Computed values

DFT (LDA) run on tetragonal HgNa2Se2 [I4/mmm, #139], neutral point defect V_Hg, periodic cell with 25 atoms (remark: doubtful: the moment doesn't fit the electron count, so bands are partly filled on this k-mesh) finished: total magnetization of the cell = 1.877 μB, largest local magnetic moment (spin contribution) = 0.502 μB
DFT-PBEsol run on monoclinic Cr2ScRbO8 [C2/m, #12], neutral point defect V_Sc, supercell size: 48 atoms, reference: pure elements (remark: doubtful: the cell, or its vacuum, may be too small for this result) finished: formation energy = 13.39 eV
TM run on tetragonal SnLaO [P4/nmm, #129], point defect N_O, substituted fraction x = 1/8 (remark: doubtful: it includes the strain energy of another functional's geometry) finished: substitutional energy = 4.19 eV
MACE-MPA-0 (machine-learned potential) run on hexagonal In4Pd2Sc3 [P-6, #174], neutral point defect Sc_In (9-fold site), supercell size: 27 atoms, reference: pure elements finished: formation energy = 0.83 eV
PBEsol+SOC run on orthorhombic GdSr2O4(010) surface [Pbam, #55], 5.0 Å thick film finished: N(E) within ~0.2 eV of E_F = 0.522 states/eV per atom, largest local magnetic moment (spin contribution) = 6.537 μB, maximum absolute site-resolved orbital moment m_orb = 0.050 μB
rMGGAC run on orthorhombic NbYN2O [Pmc21, #26] finished: hole eff. mass (directional harmonic avg.) = 0.949 mₑ
DFT-r2SCAN run on hexagonal ZnTi3N(10-10) surface [P63/mmc, #194], 19.6 Å thick film finished: WF = 4.36 eV
DFT-HSE06 run on Hf2Zr3C2N3 [R3m], F substituting for C (next to 3 Hf and 3 Zr), 1 in 8 (remark: doubtful) finished: substitutional energy = -1.34 eV
r²SCAN+rVV10 run on orthorhombic Ni3Pt4Co3Fe6 [Cmmm, #65], point defect Cr_Fe (next to 2 Co, 4 Fe, 2 Ni and 4 Pt), substituted fraction x = 1/12 finished: N(E) within ~0.4 eV of E_F = 0.617 states/eV per atom, spin polarization near E_F = -41.56 %, total magnetization of the cell = 55.46 μB, largest local magnetic moment (spin contribution) = 3.228 μB
PET-OMat-S (machine-learned potential) run on orthorhombic Ga2Nb5TaN2 [Amm2, #38] finished: bulk modulus K = 189 GPa
DFT-HSE06 run on monoclinic IrTi2O5 [C2/m, #12] finished: N(E) within ~0.4 eV of E_F = 0.115 states/eV per atom, spin polarization near E_F = 99.99 %, largest local magnetic moment (spin contribution) = 0.484 μB
DFT-PBEsol run on triclinic Y2C2Se [P-1, #2], point defect B_C (site 2 of 2), substituted fraction x = 1/12 finished: substitutional energy = 0.49 eV
MACE-MPA-0 (machine-learned potential) run on tetragonal Zn2SSe [I-42d, #122] finished: bulk modulus K = 63 GPa
DFT-r2SCAN run on Ca4RhAg3 [R-3m], Fe substituting for Rh, 1 in 4 finished: length of lattice vector a = 5.135 Å, c-axis lattice parameter = 25.17 Å, mean dopant-site bond length (CN = 8) = 3.201 Å, change in cell volume per atom = 1.685 %
BLYP run on monoclinic Ag4SrGe2 [P2/m, #10], neutral point defect Ag_i, periodic cell with 28 atoms finished: N(E) within ~0.4 eV of E_F = 0.310 states/eV per atom
DFT-PBEsol run on tetragonal GaIn4As5(100) surface [I-4m2, #119], 4.2 Å thick film finished: γ_surf = 0.47 J/m2